Computed values

Mg8RhAg2 (Immm, #71) by r2SCAN => absorption cross section per unit volume of a small sphere in water from 400 to 700 nm 15 μm²/μm³, absorption cross section per unit volume of a small sphere in water from 700 to 1350 nm 4.2 μm²/μm³